Calculated properties

DFT (PBE) predicts that the (110) surface plane of RuIr (space group P4/mmm, tetragonal) (3.8 Å thick) has a surface energy of 2.99 J/m².

PET-OMAD-S (machine-learned potential) gives the (010) surface plane of Cd4SSe3 (space group Cm, monoclinic) (8.5 Å thick) a surface energy of 0.31 J/m².

r2SCAN+rVV10 gives the (110) surface of NiCu2 (space group Fm-3m) (11.3 Å film) a surface energy of 1.72 J/m².

DFT (PBEsol) predicts that the (001) surface plane of MnAs (space group Pnma, orthorhombic) (6.0 Å thick) has a surface energy of 1.60 J/m².

PET-OMAD-S (machine-learned potential) predicts that the (100) surface of tetragonal SrTiO3 (space group I4/mcm) (11.0 Å film) has a surface energy of 1.05 J/m².

DFT (r2SCAN) gives the (11-20) surface plane of MgCdTe2 (space group R3m, rhombohedral) (4.6 Å thick) a surface energy of 0.28 J/m².

DFT (PBE) gives the (11-20) surface plane of CoNiSi4 (space group R-3m, rhombohedral) (5.7 Å thick) a surface energy of 1.57 J/m².

PET-OMat-S (machine-learned potential) predicts that the (111) surface plane of Cu3Au-type ZrIr3 (6.9 Å thick) has a surface energy of 2.19 J/m².

PW91 gives the (010) surface of marcasite-type FeP2 (space group Pnnm) (14.1 Å film) (remark: doubtful: it includes the strain energy of another functional's geometry) a surface energy of 1.69 J/m².

MACE-MPA-0 (machine-learned potential) predicts that the (010) surface plane of Al2GaAs3 (space group Imm2, orthorhombic) (6.1 Å thick) has a surface energy of 0.67 J/m².

DFT (PBE) gives the (110) surface of zinc-blende InSb (space group F-43m) (9.2 Å film) a surface energy of 0.38 J/m².

PBEsol+D3 gives the (100) surface plane of Ga2S3 (space group Imm2, orthorhombic) (7.3 Å thick) (remark: doubtful: it includes the strain energy of another functional's geometry) a surface energy of 0.66 J/m².

DFT (PBE) predicts that the (100) surface plane of Si5C3Ge2 (space group C2, monoclinic) (11.4 Å thick) (remark: doubtful: it includes the strain energy of another functional's geometry) has a surface energy of 1.55 J/m².

DFT (PBE) gives the (10-10) surface plane of WC (space group P63/mmc, hexagonal) (10.1 Å thick) a surface energy of 2.48 J/m². In the lab, WC (P-6m2) shows a mean surface energy of 2.8 J/m².

DFT (PBEsol) gives the (110) surface plane of InAl3 (space group Pmmm, orthorhombic) (9.6 Å thick) (remark: doubtful: it includes the strain energy of another functional's geometry) a surface energy of 0.66 J/m².

PET-OMAD-S (machine-learned potential) predicts that the (11-20) surface plane of HfSiC2 (space group P3m1, trigonal) (6.7 Å thick) has a surface energy of 1.63 J/m².

DFT (PBE) gives the (010) surface plane of Os2P2NCl (space group Pc, monoclinic) (11.2 Å thick) (remark: doubtful: it includes the strain energy of another functional's geometry) a surface energy of 0.12 J/m².

DFT (LDA) predicts that the (110) surface plane of RuCoAl2 (space group P4/mmm, tetragonal) (8.2 Å thick) (remark: doubtful: it includes the strain energy of another functional's geometry) has a surface energy of 2.67 J/m².

DFT (PBE) gives the (010) surface plane of LaPt2GeSi (space group Pmm2, orthorhombic) (6.5 Å thick) (remark: doubtful: it includes the strain energy of another functional's geometry) a surface energy of 1.16 J/m².

r2SCAN+D4 predicts that the (110) surface plane of Li2SiO3 (space group Cmc21, orthorhombic) (9.2 Å thick) (remark: doubtful: it includes the strain energy of another functional's geometry) has a surface energy of 1.81 J/m².

EAM (force field) predicts that the (010) surface plane of Fe4Ni (space group Fmmm, orthorhombic) (4.0 Å thick) has a surface energy of 1.62 J/m².

SevenNet-0 (machine-learned potential) predicts that the (001) surface plane of HfTiN2 (space group Pmmn, orthorhombic) (12.5 Å thick) has a surface energy of 2.45 J/m².

EAM (force field) predicts that the (100) surface of Ag (space group C2/m) (8.8 Å film) has a surface energy of 1.08 J/m². In experiments on Ag (Fm-3m), the mean surface energy is 1.14 J/m².

DFT (r2SCAN) predicts that the (010) surface plane of Mg2SnS3 (space group Immm, orthorhombic) (5.5 Å thick) has a surface energy of 0.16 J/m².

PET-MAD-S 1.6 (machine-learned potential) predicts that the (010) surface plane of HfMoAs4 (space group Cm, monoclinic) (6.7 Å thick) has a surface energy of 1.51 J/m².

DFT (PBE) predicts that the (100) surface of CrB-type SrSi (space group Cmcm) (9.6 Å film) has a surface energy of 0.88 J/m².

rVV10 predicts that the (001) surface of B20 CoSi (space group P213) (13.3 Å film) (remark: doubtful: it includes the strain energy of another functional's geometry) has a surface energy of 2.06 J/m².

PET-OMat-S (machine-learned potential) predicts that the (10-10) surface plane of hexagonal FeGe (14.3 Å thick) has a surface energy of 1.46 J/m².

SevenNet-l3i5 (machine-learned potential) predicts that the (001) surface plane of MnP-type WP (6.3 Å thick) has a surface energy of 1.63 J/m².

MACE-MPA-0 (machine-learned potential) predicts that the (100) surface of Li2GeO3 (space group Cmc21) (14.5 Å film) has a surface energy of 0.61 J/m².

EAM (force field) gives the (110) surface plane of TaWMo (space group I4mm, tetragonal) (6.7 Å thick) a surface energy of 2.23 J/m².

RPBE gives the (100) surface of Ga2Ta3 (space group P4/mbm) (13.7 Å film) (remark: doubtful: it includes the strain energy of another functional's geometry) a surface energy of 2.38 J/m².